First-principles data

Crystal; Space group; Case; Functional; Remark; Result
monoclinic Sn₂GeSiO₈; P2; -; RPBE+D3; doubtful: it includes the strain energy of another functional's geometry; ΔEf -1.8 eV atom⁻¹
AlPb2TaO6; Amm2; -; DFT (PBE); without LO-TO splitting; highest phonon wavenumber at q = 0 (without LO–TO splitting) 698 1/cm
trigonal AlIr; P3m1; -1% (0001) biaxial strain; DFT (PBEsol); -; density of states within about 0.2 eV of the Fermi energy 0.544 states/eV per atom
TiO2; Fd-3m; +2.4% biaxial strain in the (001) plane, other dimensions held; DFT (PBEsol); -; "strain-induced change in total energy 15.70 meV per atom; average in-plane normal stress (+ tensile, − compressive) 4.375 GPa"
CdMgCl₄; -; two-dimensional (2D) nanosheet; HSE06@PBE; -; ionisation energy 8.9 eV
C14 Fe₂Hf; P6₃/mmc; +2.25% uniaxial deformation along [0001]; PET-OMat-S (machine-learned potential); -; mean atomic volume 14 Å³/atom
hexagonal AlInTi₄O₂; P6̄m2; +0.8% (101̄0) biaxial strain; DFT (PBE); -; "density of states within about 0.2 eV of the Fermi energy 0.670 states/eV per atom; strain-induced change in total energy 1.439 meV per atom; average in-plane normal stress (+ tensile, − compressive) 2.229 GPa"
Sn2CdO3; P4/nmm; on the lattice of Sn2ZnO3; r²SCAN+rVV10; -; density of states within about 0.4 eV of the Fermi energy 0.195 states/eV per atom
rhombohedral PbPd₅Ge; R3m; -; DFT (PBE); -; density of states within about 0.2 eV of the Fermi energy 0.600 states/eV per atom
tetragonal NbTiPb₂O₆; P4/mmm; -; DFT-LDA; doubtful; maximum spin magnetic moment on a single atom 0.000 μB
orthorhombic SnSiO₄; Cmmm; -; GW (G0W0@PBE); -; calculated direct gap Eg,dir 4.193 eV
Ta2NbW2C5; R-3m; at 7.5 GPa; DFT (PBE); -; mean atomic volume 11 Å³/atom
orthorhombic Cd₂Pb₂SeTe₃; Pmmm; -; DFT-LDA; doubtful; density of states within about 0.2 eV of the Fermi energy 0.212 states/eV per atom
orthorhombic CrZrHfN₃; Imm2; under 6 GPa pressure; SevenNet-l3i5 (machine-learned potential); -; mean atomic volume 11 Å³/atom
tetragonal AsNbS₄; I4̄; -; B3LYP; -; calculated bandgap 1.0 eV
tetragonal W₂CaSrS₆; P4/mmm; -; AM05; doubtful: it includes the strain energy of another functional's geometry; ΔEf -0.8 eV atom⁻¹